1. CuRh3Ti2 in P-3m1: DFT-r2SCAN ΔEf -0.73 eV atom⁻¹
2. MnV3Ta2 in R-3m: DFT-PBEsol ΔEf -0.23 eV atom⁻¹
3. Al4CdAs4S in R3m: r2SCANh ΔEf -0.71 eV atom⁻¹
4. Nb5Ta3Na3K5O24 in P1: DFT-r2SCAN ΔEf -2.81 eV atom⁻¹
5. ordered Sc0.25Al0.75N in Cm: DFT-HSE06 ΔEf -1.49 eV atom⁻¹
6. ScNbP2O12S in Cc: r2SCANh ΔEf -2.56 eV atom⁻¹
7. Ga4SiSb2Te in I-42m: HSE06+D3 ΔEf -0.17 eV atom⁻¹
8. Sc2(SeO3)3 (scandium(III) selenite) in P63/m: r2SCAN+rVV10 ΔEf -1.97 eV atom⁻¹ [lab value: Sc2(SeO3)3 (amorphous): formation enthalpy = -660.91 kcal/mol (298 K, solution calorimetry)]
9. orthorhombic CrVO4 in Cmcm: r2SCAN+rVV10 ΔEf -2.54 eV atom⁻¹
10. SnAgLa3S7 in P63: DFT-r2SCAN ΔEf -1.76 eV atom⁻¹
11. CuRh2Zr in P4/mmm: DFT-r2SCAN ΔEf -0.65 eV atom⁻¹
12. GaSmCa in P63/mmc: DFT-r2SCAN ΔEf -0.51 eV atom⁻¹
13. Dy2AsS in Pmmn: r2SCAN+rVV10 ΔEf -2.12 eV atom⁻¹
14. Ti3SnO in Cmcm: DFT (LDA) ΔEf -1.45 eV atom⁻¹
15. NiZnAl4 in I41/amd: DFT-r2SCAN ΔEf -0.27 eV atom⁻¹
16. Rh2PdSe4 in Fd-3m: DFT-r2SCAN ΔEf -0.47 eV atom⁻¹
17. PbAs2O4 (lead metaarsenite) in P21/c: DFT-r2SCAN ΔEf -1.34 eV atom⁻¹
18. Ga8Cu7LiO16 in P1: DFT-r2SCAN ΔEf -1.45 eV atom⁻¹
19. TaNb6Au in Pm-3: DFT-r2SCAN ΔEf -0.08 eV atom⁻¹
20. TiMg7Ag24F48 in P-1: DFT-r2SCAN ΔEf -2.04 eV atom⁻¹
21. BiOS in Cmce: rev-vdW-DF2 ΔEf -0.88 eV atom⁻¹
22. Cd(C5H3O2N2)(N3) in P21/c: DFT-r2SCAN ΔEf -0.13 eV atom⁻¹
23. NiAs-type palladium monotelluride: DFT (LDA) ΔEf -0.38 eV atom⁻¹ [lab value: formation enthalpy = -9 kcal/mol (298 K)]
24. Li4Ni3SnP4O16 in Pm: r2SCAN+U ΔEf -2.22 eV atom⁻¹
25. Y3Se4 in I4/mmm: DFT-r2SCAN ΔEf -2.14 eV atom⁻¹
26. Sr2IrZnH in R3m: rev-vdW-DF2 ΔEf -0.35 eV atom⁻¹
27. Al2VTi4CN2 in R3m: DFT-r2SCAN ΔEf -1.20 eV atom⁻¹
28. V4C3 in R-3m: DFT-r2SCAN ΔEf -0.58 eV atom⁻¹
29. Pr2Ir3Al in P63/mmc: DFT-PBEsol ΔEf -0.73 eV atom⁻¹
30. Ti15Ca8GeO40 in Cm: r2SCANh ΔEf -3.34 eV atom⁻¹
31. Ga3Fe2Mn4 in I4/mmm: DFT-r2SCAN ΔEf -0.11 eV atom⁻¹
32. GaCo4Fe in C2/m: DFT-r2SCAN ΔEf -0.11 eV atom⁻¹